First-principles data

Q: What does HSE06 give for Pb$_{4}$CGe$_{3}$ (P$\bar{4}$m2, #115) (-1.5% biaxial strain in the (001) plane)?
A: The lowest optical phonon at the zone centre (negative if imaginary) is 28.01 cm⁻¹.

Q: What does r2SCAN give for In$_{2}$AlAs$_{3}$ (Imm2, #44)?
A: The lowest optical phonon at the zone centre (negative if imaginary) is 57.33 cm⁻¹, the mean lattice thermal conductivity at 300 K is 18.59 W/(m K) and the mean lattice thermal conductivity at 300 K with a single isotope of each element is 18.62 W/(m K).

Task: estimate the SevenNet-l3i5 (machine-learned potential) result for Ti5NbN6 (P-3m1).
Answer: lowest optical phonon at the zone centre (negative if imaginary) 94.62 cm⁻¹

Task: estimate the LDA result for Mg2BrI3 (Pm) (+1.5% uniaxial strain along [010]).
Answer: lowest optical phonon at the zone centre (negative if imaginary) 64.66 cm⁻¹

Task: estimate the Stillinger-Weber (force field) result for Cd$_{3}$Zn$_{2}$Se$_{3}$STe (Cm, #8).
Answer: lowest optical phonon at the zone centre (negative if imaginary) 59.86 cm⁻¹

Task: estimate the r2SCAN result for Ni$_{4}$Zn$_{3}$Al (I4/mmm, #139) (at 7.5 GPa).
Answer: lowest optical phonon at the zone centre (negative if imaginary) 176.4 cm⁻¹

Q: What does PBEsol give for Cs$_{2}$PbBr$_{2}$At$_{2}$ (I4/mmm, #139) (at 1.5 GPa)?
A: The lowest optical phonon at the zone centre (negative if imaginary) is 18.94 cm⁻¹ and the mean electronic relative permittivity is 4.776.

Task: estimate the r2SCAN result for CdZn$_{2}$Se$_{3}$ (Imm2, #44).
Answer: lowest optical phonon at the zone centre (negative if imaginary) 51.21 cm⁻¹, mean electronic relative permittivity 6.492 and long-wavelength refractive index (mean over directions) 2.548

Task: estimate the r2SCAN result for Pb$_{4}$CdSTe$_{4}$ (R$\bar{3}$m, #166) (at 8 GPa).
Answer: lowest optical phonon at the zone centre (negative if imaginary) 40.33 cm⁻¹

Q: What does r2SCAN give for Nb$_{3}$Pd$_{2}$ (I4/mmm, #139)?
A: The lowest optical phonon at the zone centre (negative if imaginary) is 79.22 cm⁻¹.

Task: estimate the MACE-MPA-0+D3(BJ) (machine-learned potential) result for In$_{2}$TeS$_{4}$ (C2/m, #12) (-1.5% biaxial strain in the (001) plane).
Answer: lowest optical phonon at the zone centre (negative if imaginary) 37.96 cm⁻¹

Q: What does PBEsol give for Ru$_{3}$Ga (I4/mmm, #139)?
A: The lowest optical phonon at the zone centre (negative if imaginary) is 115.4 cm⁻¹.